First-principles data

With PET-OMat-S (machine-learned potential), we obtain for Ce2NOCl in No. 10 an energy difference ΔE with respect to the P3m1 arrangement having 100% dissimilar-atom pairs of -0.800 meV/atom.